Formula	Symmetry	System	Functional	Result
CuPS2	C2/c	-	r2SCAN+rVV10	E_f -0.31 eV atom⁻¹
LaNi2Ir3	P6/mmm	(0001) surface, no spin	DFT (PBEsol)	surface energy per unit area 2.54 J m⁻²